DFT results

With transition-state theory on r²SCAN+rVV10, we obtain for one Ne atom in SiO$_{2}$ in the amorphous state (one amorphous cell, at its Si9O9 ring bottleneck, nearest atom 2.62 Å from the center in the gas-free matrix, minimum penetrant–matrix distance Ne–O 2.69 Å) (remark: not checked against measurements; a learned potential made the glass; uncertain by an order of magnitude or more) a log10 of the permeability in mol/(m s Pa) (that cell's, dilute gas, 25 °C) of -12.4, a log10 of the permeability in mol/(m s Pa) (that cell's, dilute gas, 200 °C) of -12.7, a log10 of the permeability in mol/(m s Pa) (that cell's, dilute gas, 400 °C) of -12.8 and a log10 of the permeability in mol/(m s Pa) (that cell's, dilute gas, 900 °C) of -12.8.